Relaxed structures from a DFT study of the reaction Si-CH3 + H2S → Si-SH + CH4 of one molecule with one Si-CH3 bond in organosilicate glass (SiCOH) with one methyl group to each Si (modelled as Si22C22O33H66)

They can include metastable forms, forms that only their symmetry keeps from distorting, and reference structures, such as a clean host or a free molecule. Many lattices were held, and may come from another functional. Learned potentials proposed many of the starting structures, and made any amorphous part.

A cell of the film after the gas was taken out (22 C, 66 H, 33 O and 22 Si atoms), relaxed in r2SCAN+rVV10:
143
Lattice="11.0894 -0.0019 -0.0105 -0.0254 12.0279 0.3979 -0.02 0.3939 12.4046" pbc="T T T"
C 5.805 2.05 0.204
Si 4.699 3.52 0.158
H 0.976 1.752 0.264
O 1.29 7.085 0.315
C 0.778 2.821 0.396
O 5.529 4.849 0.617
H 10.823 2.925 0.686
O 6.119 7.373 0.98
Si 6.311 9.003 1.097
H 6.177 1.877 1.218
O 3.463 3.321 1.199
O 3.646 6.584 1.278
H 3.928 9.514 1.41
Si 5.195 6.159 1.531
Si 1.917 3.49 1.673
Si 2.067 6.578 1.659
H 8.909 2.512 1.883
H 9.378 4.222 1.871
H 10.009 7.132 1.923
O 7.69 9.268 1.941
O 1.602 5.058 2.002
C 4.843 9.724 1.977
H 4.935 10.811 2.079
H 10.589 12.059 2.126
H 7.695 3.763 2.171
H 8.466 6.321 2.216
H 0.838 10.913 2.225
C 8.738 3.484 2.362
H 0.947 0.414 2.729
C 9.226 6.966 2.666
H 1.966 8.726 2.844
C 0.256 11.636 2.807
H 7.4 12.05 2.883
H 4.721 9.303 2.983
O 1.75 2.679 3.071
C 1.748 7.683 3.093
Si 8.488 8.569 3.174
C 5.45 5.789 3.318
H 6.053 0.571 3.469
H 9.665 6.432 3.511
H 0.716 7.636 3.451
H 4.829 4.93 3.602
H 6.486 5.552 3.578
O 9.67 9.553 3.655
H 5.149 6.64 3.938
H 2.404 7.407 3.927
C 6.931 11.982 3.87
H 6.625 10.94 4.011
Si 9.078 3.375 4.172
Si 10.523 10.809 4.22
O 7.409 8.359 4.384
O 10.672 3.286 4.457
Si 1.149 2.902 4.573
Si 8.112 0.488 4.801
O 8.308 2.094 4.785
O 8.499 4.687 4.935
H 2.06 5.168 4.896
H 4.328 1.482 4.99
O 9.541 11.824 5.018
H 3.774 11.879 4.963
O 0.532 10.239 5.283
C 3.968 0.534 5.406
O 1.295 1.485 5.354
C 2.108 4.22 5.441
H 3.163 3.931 5.517
H 10.323 7.352 5.592
H 0.047 5.79 5.759
Si 7.299 8.182 5.996
C 10.377 6.437 6.192
H 4.86 8.077 6.164
Si 2.402 0.801 6.337
Si 8.757 5.554 6.285
H 5.437 9.756 6.258
O 7.529 6.623 6.409
H 1.706 7.863 6.366
H 4.744 12.153 6.427
H 1.744 4.38 6.462
C 5.641 8.726 6.572
O 8.492 9.079 6.645
O 7.456 12.118 6.642
Si 0.902 10.131 6.862
C 1.895 8.604 7.149
H 10.719 6.714 7.193
H 2.964 8.833 7.152
O 1.768 11.434 7.305
O 2.689 1.785 7.605
O 8.712 4.547 7.559
H 5.573 8.684 7.665
O 10.634 10.124 7.748
H 3.232 6.074 7.922
Si 9.158 9.551 8.04
O 8.99 1.195 8.118
H 4.598 4.959 8.068
H 1.635 8.151 8.109
Si 7.752 12.181 8.237
H 5.847 1.58 8.303
C 3.958 5.651 8.626
C 6.238 0.645 8.721
O 8.236 10.695 8.722
O 0.369 1.769 8.824
Si 1.946 2.063 9.031
H 4.588 6.468 8.991
O 9.212 8.297 9.048
H 5.431 11.912 9.018
Si 8.845 4.614 9.182
Si 9.928 1.719 9.338
O 2.124 3.633 9.411
O 9.899 5.8 9.552
H 6.799 5.89 9.613
O 9.449 3.218 9.737
H 6.486 4.154 9.683
H 3.279 8.653 9.708
H 6.414 0.799 9.79
Si 3.078 4.804 10.005
C 7.207 4.932 9.953
Si 9.926 7.319 10.127
C 2.694 0.954 10.302
O 0.399 7.768 10.26
H 3.766 1.156 10.393
H 2.549 11.939 10.384
C 9.781 0.615 10.81
O 2.155 5.858 10.834
C 3.069 8.581 10.78
H 7.272 4.967 11.045
H 10.072 11.623 10.963
O 4.116 4.113 11.052
Si 1.707 7.393 11.145
H 2.807 9.582 11.139
H 8.749 0.564 11.174
H 5.579 10.085 11.236
H 2.241 1.068 11.291
H 3.984 8.266 11.291
H 7.318 9.745 11.253
H 10.403 0.978 11.633
H 7.982 7.278 11.638
C 9.064 7.408 11.738
H 0.88 3.713 11.833
C 6.493 10.167 11.834
H 6.65 2.582 11.951
H 6.7 11.235 11.969
H 9.245 8.362 12.242
H 5.249 1.544 12.289
H 9.433 6.612 12.392

A cell of the film with the gas or its products, at a minimum along the reaction's path (22 C, 68 H, 33 O, 1 S and 22 Si atoms), relaxed in r2SCAN+rVV10:
146
Lattice="11.0894 -0.0019 -0.0105 -0.0254 12.0279 0.3979 -0.02 0.3939 12.4046" pbc="T T T"
C 5.804 2.134 0.188
Si 4.711 3.614 0.2
O 1.173 7.086 0.246
H 0.864 1.788 0.359
C 0.805 2.88 0.353
H 10.849 3.156 0.486
O 5.545 4.915 0.732
O 6.055 7.479 0.799
Si 6.372 9.082 0.988
O 3.578 6.637 1.067
H 6.163 1.923 1.199
O 3.46 3.372 1.215
H 4.01 9.685 1.24
Si 5.13 6.318 1.448
Si 2.026 6.633 1.56
Si 1.907 3.549 1.664
H 9.165 2.483 1.846
C 4.918 9.887 1.821
H 9.62 4.199 1.935
H 10.026 7.065 1.873
O 7.732 9.22 1.889
H 5.045 10.973 1.879
O 1.601 5.121 1.985
H 7.921 3.716 2.104
H 8.501 6.253 2.246
H 0.879 10.884 2.245
H 10.642 12.044 2.152
C 8.953 3.435 2.345
C 9.267 6.924 2.646
H 2.085 8.791 2.727
H 0.998 0.372 2.771
H 4.756 9.52 2.841
C 0.301 11.606 2.833
H 7.381 11.932 2.881
C 1.78 7.772 2.983
O 1.731 2.75 3.065
Si 8.522 8.529 3.132
C 5.272 6.292 3.284
H 0.742 7.81 3.323
H 6.007 0.247 3.519
H 9.736 6.423 3.496
H 6.232 5.91 3.644
O 9.689 9.525 3.631
H 4.312 3.537 3.74
H 4.474 5.688 3.727
H 5.16 7.314 3.66
H 2.397 7.453 3.831
C 6.958 11.788 3.882
S 5.455 2.884 3.983
H 6.8 10.715 4.018
Si 9.152 3.27 4.167
Si 10.541 10.77 4.226
O 7.44 8.306 4.333
Si 1.212 2.833 4.611
O 10.705 3.095 4.599
O 8.276 2.018 4.696
Si 8.11 0.408 4.783
H 5.934 3.832 4.801
O 8.558 4.595 4.902
H 2.033 5.127 4.999
O 9.562 11.783 5.026
O 1.529 1.386 5.271
O 0.517 10.185 5.313
H 3.742 11.368 5.266
H 4.667 0.748 5.463
C 2.083 4.174 5.537
H 10.297 7.299 5.579
H 3.136 3.917 5.692
H 0.059 5.771 5.836
Si 7.22 8.068 5.924
H 5.213 9.466 5.952
H 4.793 7.742 6.061
C 3.944 11.986 6.149
C 10.349 6.406 6.212
Si 8.754 5.476 6.252
O 7.493 6.511 6.315
Si 2.404 0.641 6.425
H 1.743 7.889 6.363
C 5.501 8.507 6.393
H 1.642 4.312 6.53
O 7.468 12.094 6.641
O 8.31 9.008 6.674
Si 0.8 10.075 6.914
H 4.437 11.361 6.899
H 10.639 6.725 7.217
C 1.89 8.611 7.172
H 2.946 8.894 7.182
O 1.491 11.45 7.442
O 8.675 4.469 7.526
H 5.41 8.594 7.482
O 2.729 1.705 7.618
O 10.512 9.924 7.743
H 3.303 6.192 7.922
O 9.118 1.099 8.057
H 4.714 5.14 8.101
H 1.651 8.113 8.114
Si 9.011 9.451 8.057
H 5.979 1.692 8.247
Si 7.796 12.174 8.227
C 4.028 5.798 8.644
C 6.344 0.778 8.731
O 8.172 10.662 8.73
O 0.41 1.949 8.791
Si 2.003 2.119 9.018
H 4.606 6.643 9.031
O 9.004 8.204 9.08
H 5.502 12.078 9.118
Si 8.777 4.538 9.152
Si 9.987 1.701 9.293
O 2.291 3.685 9.33
O 9.83 5.726 9.525
H 6.733 5.828 9.564
O 9.345 3.132 9.723
H 6.415 4.092 9.651
H 3.117 8.791 9.664
H 6.572 1.014 9.776
C 7.138 4.871 9.908
Si 3.129 4.91 9.983
Si 9.8 7.239 10.118
O 0.253 7.76 10.207
C 2.656 1.027 10.355
H 3.749 1.095 10.386
H 2.368 12.014 10.533
C 9.96 0.544 10.73
O 2.094 5.924 10.727
C 2.887 8.699 10.728
H 10.346 11.598 10.839
H 7.21 4.914 10.999
H 8.941 0.375 11.094
O 4.127 4.292 11.107
Si 1.589 7.433 11.071
H 2.552 9.68 11.084
H 5.764 10.155 11.104
H 7.494 9.806 11.204
H 2.272 1.279 11.346
H 3.807 8.442 11.263
H 10.551 0.932 11.564
H 7.891 7.121 11.661
C 8.971 7.264 11.749
C 6.65 10.245 11.743
H 1.085 3.634 11.769
H 6.654 2.679 11.945
H 6.855 11.314 11.867
H 5.237 1.649 12.232
H 9.14 8.209 12.273
H 9.365 6.459 12.376

A cell of the film with the gas or its products, at a minimum along the reaction's path (22 C, 68 H, 33 O, 1 S and 22 Si atoms), relaxed in r2SCAN+rVV10:
146
Lattice="11.0894 -0.0019 -0.0105 -0.0254 12.0279 0.3979 -0.02 0.3939 12.4046" pbc="T T T"
C 5.801 2.077 0.088
H 0.937 1.739 0.223
C 0.771 2.815 0.339
O 1.218 7.047 0.292
H 10.818 2.952 0.627
O 5.523 4.873 0.555
O 6.078 7.402 0.927
H 6.165 1.881 1.102
O 3.466 3.315 1.114
Si 6.29 9.023 1.091
O 3.609 6.584 1.192
Si 5.161 6.178 1.468
H 3.915 9.516 1.468
Si 1.927 3.469 1.609
Si 2.039 6.555 1.615
H 8.819 2.474 1.811
H 9.265 4.189 1.768
H 9.99 7.108 1.813
O 7.688 9.255 1.914
O 1.607 5.029 1.969
C 4.841 9.728 2.016
H 7.602 3.714 2.138
H 8.456 6.29 2.138
H 4.926 10.814 2.127
H 10.479 12.031 2.104
H 0.759 10.922 2.164
C 8.653 3.447 2.289
C 9.225 6.931 2.575
H 0.851 0.419 2.673
H 1.92 8.704 2.798
C 0.173 11.626 2.765
H 7.396 12.019 2.867
O 1.776 2.636 2.997
H 4.746 9.295 3.019
C 1.733 7.656 3.055
Si 8.488 8.519 3.126
C 5.398 5.812 3.255
H 6.06 0.586 3.443
H 9.687 6.388 3.403
H 0.71 7.588 3.434
H 4.778 4.956 3.544
H 6.431 5.571 3.523
O 9.669 9.489 3.642
H 5.097 6.667 3.87
H 2.413 7.399 3.875
C 6.921 11.972 3.854
H 6.587 10.94 4.003
Si 9.071 3.357 4.082
Si 10.499 10.766 4.191
O 10.673 3.299 4.302
O 7.407 8.273 4.325
Si 1.141 2.904 4.479
H 4.193 1.269 4.707
O 8.362 2.06 4.739
Si 8.11 0.461 4.782
H 1.984 5.185 4.78
O 8.495 4.656 4.87
H 3.59 11.637 4.902
O 9.513 11.742 5.032
C 3.851 0.38 5.248
O 0.546 10.226 5.231
O 1.244 1.501 5.293
H 3.152 3.984 5.335
C 2.087 4.24 5.324
H 10.307 7.358 5.505
H 0.065 5.811 5.642
Si 7.276 8.116 5.938
H 6.614 2.669 6.148
C 10.388 6.437 6.092
H 4.839 7.929 6.098
H 5.358 9.63 6.132
Si 2.352 0.775 6.242
Si 8.789 5.522 6.217
S 5.626 3.57 6.274
H 1.762 7.885 6.329
H 4.662 12.053 6.258
H 1.769 4.39 6.361
O 7.554 6.576 6.385
C 5.596 8.62 6.482
O 8.427 9.07 6.581
O 7.425 12.165 6.633
H 4.769 2.692 6.825
Si 0.88 10.12 6.82
H 10.74 6.708 7.093
C 1.916 8.627 7.118
H 2.979 8.88 7.145
O 1.674 11.463 7.287
O 2.753 1.782 7.468
O 8.813 4.497 7.477
H 5.525 8.612 7.575
O 10.602 10.053 7.683
O 9.1 1.144 8.025
H 3.325 6.372 7.976
Si 9.118 9.506 7.974
H 4.747 5.329 8.124
H 1.646 8.163 8.071
Si 7.804 12.182 8.216
H 6.081 1.715 8.534
O 0.442 1.917 8.684
C 4.026 5.925 8.69
O 8.234 10.672 8.668
C 6.366 0.691 8.795
Si 2.027 2.172 8.883
O 9.151 8.236 8.96
H 5.48 12.067 9.006
Si 8.858 4.565 9.105
Si 10.026 1.718 9.235
O 2.259 3.754 9.17
H 4.573 6.738 9.178
H 6.8 5.839 9.44
H 6.484 4.106 9.501
O 9.891 5.758 9.517
O 9.438 3.164 9.686
H 3.154 8.759 9.714
C 7.192 4.883 9.805
H 6.576 0.663 9.868
Si 3.108 4.919 9.922
Si 9.852 7.284 10.073
C 2.749 1.111 10.208
H 3.837 1.231 10.228
O 0.305 7.779 10.251
H 2.503 12.087 10.39
C 10.001 0.546 10.661
O 2.09 5.876 10.764
C 2.949 8.639 10.781
H 10.37 11.598 10.752
H 7.212 4.923 10.898
H 8.984 0.388 11.034
O 4.098 4.178 10.98
Si 1.625 7.399 11.117
H 2.364 1.351 11.202
H 2.646 9.616 11.176
H 7.252 9.806 11.236
H 3.878 8.347 11.282
H 5.525 10.205 11.272
H 10.606 0.913 11.494
H 7.843 7.241 11.487
C 8.917 7.369 11.645
H 6.65 2.616 11.842
H 0.885 3.694 11.771
C 6.455 10.236 11.85
H 6.701 11.291 12.02
H 5.24 1.581 12.153
H 9.071 8.322 12.159
H 9.249 6.572 12.315
Si 4.676 3.943 12.478

A cell of the film with the gas or its products, at a minimum along the reaction's path (22 C, 68 H, 33 O, 1 S and 22 Si atoms), relaxed in r2SCAN+rVV10:
146
Lattice="11.0894 -0.0019 -0.0105 -0.0254 12.0279 0.3979 -0.02 0.3939 12.4046" pbc="T T T"
C 0.336 2.97 0.113
H 4.856 1.13 0.186
H 10.375 3.24 0.234
Si 4.324 3.508 0.211
H 10.205 6.271 0.227
C 5.383 2.034 0.505
O 5.083 4.869 0.679
H 4.088 9.95 0.691
H 5.42 11.098 0.85
Si 6.279 8.837 0.991
O 2.961 3.351 1.087
O 5.693 7.335 1.245
C 5.008 10.162 1.247
Si 1.4 3.524 1.502
Si 1.929 6.427 1.454
H 0.174 8.187 1.545
H 5.616 1.923 1.569
Si 4.971 6.014 1.84
H 1.812 8.808 1.798
O 1.098 5.088 1.889
C 1.132 7.978 2.025
H 8.25 6.271 2.149
O 3.405 6.352 2.101
O 7.5 9.076 2.055
H 9.205 2.368 2.18
H 0.631 10.727 2.209
H 10.407 11.904 2.199
H 9.428 4.124 2.27
H 4.753 10.336 2.293
H 7.798 3.427 2.362
H 9.9 6.743 2.563
H 0.82 0.205 2.735
C 8.843 3.286 2.659
O 1.126 2.636 2.841
C 0.097 11.449 2.833
C 8.87 6.729 2.925
H 7.402 11.791 2.982
H 0.979 7.976 3.109
H 3.85 8.568 3.169
Si 8.27 8.421 3.326
H 6.715 5.164 3.41
C 5.66 5.436 3.44
H 6.052 0.432 3.476
O 9.526 9.369 3.678
H 5.091 4.562 3.777
H 8.834 6.075 3.798
C 6.87 11.769 3.941
H 6.473 10.759 4.068
H 5.546 6.209 4.207
C 3.743 8.773 4.231
Si 10.407 10.596 4.257
H 2.903 9.455 4.387
Si 1.022 2.692 4.459
Si 9.015 3.111 4.488
O 7.253 8.398 4.615
H 4.664 9.214 4.613
H 3.544 7.832 4.745
Si 8.019 0.22 4.918
O 10.586 2.958 4.888
H 3.997 11.765 4.914
O 8.171 1.828 4.976
O 1.469 1.272 5.091
H 4.531 1.327 5.115
S 2.325 4.253 5.084
O 9.471 11.608 5.116
O 8.417 4.375 5.296
O 0.43 9.988 5.281
C 4.117 0.356 5.413
H 10.519 6.626 5.554
Si 2.479 0.609 6.194
Si 7.328 8.087 6.213
H 1.737 7.673 6.26
H 2.317 3.847 6.368
H 0.023 5.271 6.524
C 10.364 6.067 6.485
O 7.513 6.495 6.465
H 4.815 11.908 6.478
Si 8.668 5.354 6.566
O 8.654 8.845 6.787
Si 0.936 9.919 6.825
O 7.394 11.784 6.757
H 4.98 7.95 6.868
H 5.517 9.646 6.863
C 1.935 8.391 7.06
H 3.004 8.617 7.053
C 5.811 8.621 7.104
O 1.812 11.252 7.143
H 10.566 6.74 7.32
H 4.225 4.956 7.368
O 2.638 1.621 7.459
O 8.432 4.521 7.942
O 10.769 9.933 7.858
H 1.689 7.904 8.004
H 5.126 3.64 8.122
O 8.877 1.055 8.168
H 5.988 8.56 8.186
Si 9.303 9.345 8.179
C 4.665 4.616 8.312
Si 7.74 11.917 8.34
H 5.761 1.171 8.511
O 0.296 1.75 8.629
H 5.465 5.318 8.565
O 8.373 10.495 8.839
Si 1.885 1.966 8.863
H 5.457 11.468 9.144
O 2.166 3.538 9.171
O 9.361 8.119 9.233
Si 9.926 1.565 9.303
C 6.191 12.272 9.273
Si 8.844 4.477 9.512
H 3.298 9.07 9.515
Si 3.371 4.542 9.619
O 9.998 5.601 9.781
O 2.744 6.022 9.815
H 6.408 0.355 9.948
O 9.439 3.009 9.862
C 2.536 0.891 10.214
H 3.63 0.941 10.25
O 0.649 7.57 10.164
Si 10.175 7.147 10.255
H 6.6 4.045 10.398
H 2.227 11.876 10.435
H 6.955 5.77 10.476
C 7.391 4.773 10.604
C 3.217 8.723 10.55
Si 2.146 7.236 10.698
H 10.239 11.375 10.68
H 4.224 8.487 10.909
O 3.962 3.999 11.033
H 6.116 9.836 11.018
C 9.97 12.36 11.077
H 2.157 1.192 11.197
H 7.1 8.386 11.198
H 2.827 9.549 11.155
H 10.729 0.598 11.444
H 0.656 3.8 11.571
C 6.873 9.355 11.647
H 7.779 9.966 11.572
H 8.996 12.265 11.571
H 7.67 4.669 11.659
C 9.573 7.305 11.986
H 8.537 6.971 12.089
O 2.05 6.754 12.241
H 0.364 2.275 12.422
H 6.308 2.488 12.359
H 9.628 8.331 12.361

A cell of the film after the reaction, with the volatile product taken out (21 C, 64 H, 33 O, 1 S and 22 Si atoms), relaxed in r2SCAN+rVV10:
141
Lattice="11.0894 -0.0019 -0.0105 -0.0254 12.0279 0.3979 -0.02 0.3939 12.4046" pbc="T T T"
H 0.909 1.592 0.128
Si 4.678 3.331 0.137
C 5.784 1.861 0.204
C 0.736 2.665 0.261
O 1.303 6.923 0.321
H 10.775 2.796 0.522
O 5.502 4.654 0.618
O 6.082 7.186 0.955
O 3.412 3.124 1.141
Si 6.282 8.812 1.103
H 6.149 1.699 1.223
O 3.629 6.369 1.333
H 3.897 9.315 1.444
Si 5.188 5.963 1.542
Si 1.855 3.3 1.571
Si 2.042 6.38 1.673
H 8.984 2.349 1.895
H 9.447 4.062 1.894
H 9.989 6.963 1.921
O 1.545 4.854 1.952
O 7.658 9.066 1.954
C 4.819 9.526 1.998
H 4.911 10.612 2.103
H 10.671 11.836 2.083
H 7.759 3.596 2.152
H 8.457 6.14 2.227
H 0.836 10.599 2.202
C 8.797 3.321 2.367
H 1.056 0.11 2.673
C 9.215 6.788 2.673
C 0.309 11.374 2.77
O 1.629 2.448 2.945
H 7.403 11.851 2.877
H 2.09 8.461 2.966
H 4.713 9.101 3.003
C 1.702 7.45 3.125
Si 8.468 8.384 3.187
C 5.51 5.602 3.316
H 0.639 7.533 3.358
H 6.066 0.378 3.474
H 6.564 5.42 3.546
H 9.669 6.253 3.51
H 4.944 4.715 3.624
O 9.641 9.383 3.66
H 5.181 6.435 3.946
C 6.945 11.791 3.871
H 2.203 7.034 4.007
H 6.642 10.75 4.025
Si 9.092 3.203 4.184
Si 10.534 10.62 4.2
O 7.402 8.176 4.407
Si 1.147 2.677 4.474
O 10.683 3.085 4.504
Si 8.138 0.314 4.784
O 8.301 1.925 4.772
O 8.531 4.516 4.95
H 3.84 11.731 4.978
O 9.583 11.689 4.966
H 4.398 1.321 5.072
O 1.346 1.311 5.309
S 2.402 4.209 5.268
O 0.524 10.048 5.281
C 4.015 0.363 5.443
H 10.375 7.13 5.55
H 0.114 5.599 5.881
Si 7.315 8 6.02
C 10.407 6.263 6.221
H 4.882 7.87 6.228
Si 2.428 0.629 6.329
Si 8.791 5.379 6.304
H 5.442 9.557 6.293
O 7.56 6.444 6.434
H 1.736 7.69 6.379
H 2.237 3.82 6.546
H 4.764 11.952 6.477
C 5.662 8.534 6.616
O 7.515 11.93 6.634
O 8.511 8.906 6.652
Si 0.91 9.955 6.857
H 10.69 6.623 7.214
C 1.919 8.442 7.152
H 2.985 8.682 7.151
O 1.767 11.272 7.281
O 2.661 1.625 7.597
O 8.74 4.364 7.573
H 5.612 8.504 7.711
O 10.652 9.95 7.76
H 3.244 5.958 7.929
H 4.604 4.831 8.047
Si 9.176 9.374 8.049
O 9.032 1.019 8.118
H 1.665 7.998 8.118
Si 7.791 12.008 8.231
H 5.89 1.423 8.286
C 3.97 5.515 8.621
C 6.274 0.485 8.704
O 8.258 10.522 8.73
O 0.389 1.578 8.904
Si 1.965 1.903 9.047
H 4.606 6.321 8.998
H 5.465 11.755 8.999
O 9.227 8.12 9.057
Si 8.86 4.439 9.195
Si 9.933 1.539 9.368
O 2.135 3.488 9.373
O 9.916 5.622 9.569
H 6.811 5.717 9.61
H 6.5 3.981 9.685
H 3.299 8.489 9.721
H 6.448 0.636 9.774
O 9.455 3.041 9.757
Si 3.092 4.649 9.988
C 7.219 4.761 9.956
Si 9.941 7.143 10.137
C 2.781 0.828 10.303
H 3.86 1.013 10.31
O 0.413 7.596 10.266
H 2.597 11.805 10.431
C 9.731 0.426 10.825
O 2.175 5.691 10.84
C 3.086 8.412 10.792
O 4.128 3.932 11.019
H 7.277 4.799 11.048
H 10.03 11.437 10.98
H 8.686 0.372 11.149
Si 1.722 7.226 11.153
H 2.829 9.412 11.157
H 5.561 9.928 11.247
H 2.401 0.985 11.316
H 3.999 8.091 11.304
H 7.298 9.581 11.27
H 7.991 7.106 11.636
H 10.322 0.78 11.675
H 0.874 3.559 11.705
C 9.072 7.232 11.746
C 6.471 9.999 11.851
H 6.634 2.39 11.956
H 6.681 11.065 12.001
H 5.233 1.35 12.294
H 9.251 8.183 12.258
H 9.433 6.431 12.399

A cell of the film after the reaction, with the volatile product taken out (21 C, 64 H, 33 O, 1 S and 22 Si atoms), relaxed in r2SCAN+rVV10:
141
Lattice="11.0894 -0.0019 -0.0105 -0.0254 12.0279 0.3979 -0.02 0.3939 12.4046" pbc="T T T"
H 0.894 1.608 0.139
Si 4.678 3.324 0.141
C 5.778 1.85 0.202
C 0.728 2.681 0.275
O 1.308 6.929 0.323
H 10.769 2.816 0.542
O 5.509 4.642 0.626
O 6.102 7.174 0.952
O 3.411 3.119 1.144
Si 6.306 8.8 1.09
H 6.144 1.683 1.22
O 3.641 6.372 1.315
H 3.924 9.311 1.42
Si 5.197 5.959 1.539
Si 1.857 3.308 1.581
Si 2.057 6.388 1.671
H 8.977 2.341 1.902
H 9.433 4.056 1.896
H 10.018 6.957 1.927
O 7.682 9.057 1.942
O 1.56 4.864 1.96
C 4.843 9.522 1.978
H 4.938 10.608 2.079
H 10.639 11.832 2.077
H 7.747 3.584 2.158
H 8.488 6.129 2.232
H 0.834 10.625 2.195
C 8.787 3.313 2.372
H 1.022 0.145 2.656
C 9.242 6.783 2.677
C 0.292 11.391 2.762
H 7.411 11.86 2.874
O 1.631 2.459 2.955
H 2.107 8.477 2.952
H 4.732 9.101 2.985
C 1.736 7.462 3.125
Si 8.486 8.378 3.181
C 5.509 5.608 3.317
H 0.678 7.532 3.385
H 6.066 0.371 3.47
H 6.56 5.41 3.548
H 9.695 6.255 3.519
H 4.928 4.734 3.634
O 9.652 9.382 3.66
H 5.196 6.453 3.939
C 6.95 11.791 3.866
H 2.264 7.056 3.996
H 6.654 10.747 4.012
Si 9.087 3.202 4.188
Si 10.537 10.626 4.197
O 7.413 8.168 4.395
Si 1.143 2.685 4.484
O 10.679 3.09 4.504
Si 8.137 0.312 4.785
O 8.301 1.922 4.78
O 8.523 4.515 4.953
H 3.836 11.739 4.982
O 9.582 11.686 4.971
H 4.398 1.326 5.08
O 1.343 1.318 5.318
S 2.395 4.219 5.28
O 0.536 10.06 5.272
C 4.013 0.368 5.449
H 10.374 7.128 5.568
H 0.103 5.59 5.89
Si 7.311 7.997 6.009
C 10.399 6.257 6.232
H 4.874 7.882 6.184
Si 2.426 0.634 6.335
Si 8.78 5.377 6.307
H 5.444 9.565 6.265
O 7.549 6.443 6.431
H 1.723 7.687 6.381
H 4.76 11.954 6.482
H 2.218 3.839 6.559
C 5.653 8.539 6.585
O 8.504 8.902 6.649
O 7.509 11.923 6.632
Si 0.911 9.959 6.851
C 1.915 8.444 7.147
H 2.982 8.678 7.136
H 10.681 6.607 7.229
O 1.765 11.275 7.285
O 2.659 1.626 7.606
O 8.724 4.364 7.578
H 5.589 8.504 7.679
O 10.647 9.951 7.745
H 3.239 5.965 7.941
H 4.595 4.832 8.046
Si 9.174 9.371 8.042
O 9.014 1.021 8.12
H 1.666 8.008 8.118
Si 7.781 12.002 8.23
H 5.864 1.396 8.271
C 3.966 5.514 8.627
C 6.258 0.467 8.698
O 8.257 10.518 8.728
O 0.376 1.59 8.892
H 4.607 6.316 9.007
H 5.457 11.727 9.001
Si 1.952 1.904 9.05
O 9.233 8.118 9.05
Si 8.85 4.439 9.2
Si 9.922 1.54 9.366
O 2.13 3.488 9.382
O 9.91 5.619 9.573
H 6.809 5.727 9.62
H 6.487 3.993 9.693
H 3.31 8.475 9.718
H 6.431 0.631 9.767
O 9.44 3.038 9.763
Si 3.09 4.647 9.995
C 7.211 4.768 9.964
Si 9.942 7.142 10.135
C 2.75 0.82 10.31
H 3.83 0.999 10.328
O 0.415 7.591 10.265
H 2.562 11.8 10.432
C 9.736 0.419 10.82
O 2.176 5.69 10.849
C 3.087 8.411 10.787
O 4.128 3.931 11.024
H 10.028 11.43 10.966
H 7.271 4.804 11.056
H 2.823 9.415 11.137
H 8.694 0.366 11.154
Si 1.724 7.226 11.154
H 5.585 9.908 11.232
H 2.363 0.973 11.322
H 3.996 8.099 11.312
H 7.321 9.556 11.254
H 8 7.096 11.646
H 10.336 0.766 11.665
H 0.862 3.576 11.72
C 9.079 7.24 11.746
C 6.497 9.979 11.835
H 6.628 2.379 11.954
H 6.71 11.045 11.979
H 9.247 8.201 12.243
H 5.224 1.342 12.289
H 9.458 6.454 12.406
